Calculations on In3GaNAs3 (space group R3m, No. 160) with r²SCAN (remark: without LO-TO splitting) yield an ω_max(Γ) of 511 cm^-1.